First-principles data

* Cu2 Hg1 S2 Se2 Sn1 in Fmm2, No. 42: MACE-MPA-0 (machine-learned potential) bulk modulus 54 GPa
* Cd3 O14 Pb1 Ta4 in R-3m, No. 166: MACE-MPA-0+D3(BJ) (machine-learned potential) bulk modulus 165 GPa
* In2Ga3P4As in Imm2: MACE-MPA-0 (machine-learned potential) bulk modulus 72 GPa
* Co4 Cu1 Ni1 Pt4 in Cm, No. 8: PET-OMat-S (machine-learned potential) bulk modulus 200 GPa